{"compound": "Ti4Ni2O", "space_group": "Fd-3m", "method": "MS2", "Ti spin magnetic moment m_s [Bohr magnetons]": 0.30, "Ni spin magnetic moment m_s [Bohr magnetons]": 0.27}
{"compound": "rhombohedral TiF3", "space_group": "R-3c", "method": "OFR2", "Ti spin magnetic moment m_s [Bohr magnetons]": 0.69}